{"compound": "monoclinic Rb₂HfCl₂I₄", "space_group": "C2/m, no. 12", "method": "r2SCAN+SOC", "remark": "doubtful", "CBM effective mass [m₀]": 1.56}
{"compound": "tetragonal Fr₂AsOCl₅", "space_group": "I4mm, no. 107", "method": "PBEsol", "remark": "doubtful: two programs disagree under PBEsol", "CBM effective mass [m₀]": 0.77}
{"compound": "rhombohedral CdIn₂SiO₆", "space_group": "R3̄, no. 148", "method": "HSE06", "CBM effective mass [m₀]": 0.25}
{"compound": "InSnGaF6", "space_group": "P3", "method": "r2SCAN+rVV10", "remark": "doubtful", "CBM effective mass [m₀]": 0.66}